[Boltzmann transport at a constant relaxation time (r2SCAN's bands fitted to HSE06's, with spin-orbit coupling)] ordered ScTe0.5S0.5 (R3m, No. 160): Seebeck coefficient S at 300 K and zero doping = -69 μV/K, electron m*_cond at n = 10²⁰ cm⁻³ and 300 K = 0.29 m_0, Seebeck coefficient at 300 K and an electron concentration of 10²⁰ cm⁻³ in the constant relaxation time approximation = -76 μV/K, transport effective mass of holes for p = 10²⁰ cm⁻³ at 300 K = 0.37 m_0, Seebeck coefficient at 300 K and a hole concentration of 10²⁰ cm⁻³ in the constant relaxation time approximation = -50 μV/K, n-type Fermi surface complexity factor N_v*K* at 10²⁰ cm⁻³ and 300 K = 17.3